Computed values

With DFT-r2SCAN, we obtain for In3Ga3N2P2As2 [P1] an avg. NN distance (In) of 2.177 Å.
With PET-OMat-S+D3(BJ) (machine-learned potential), we obtain for CdHg2ZnTe4 [P3m1] a second-order elastic constant C44 of 11.58 GPa, a Poisson's ratio (Voigt–Reuss–Hill average) of 0.353, a vL (polycrystal) of 2.929 km s⁻¹, a polycrystalline shear wave velocity of 1.395 km s⁻¹ and a Debye temperature ΘD from the average sound velocity of 145.2 K.
Calculations on tetragonal Al4N2PAs [I-4] with CHGNet 0.3.0 (machine-learned potential) yield a cell volume per atom of 15.7 A^3/atom.
With LAK, we obtain for tetragonal Pb2W4La2SiGeC2 [I4mm] (remark: doubtful: it includes the strain energy of another functional's geometry) a formation energy from the elements of 0.01 eV/atom.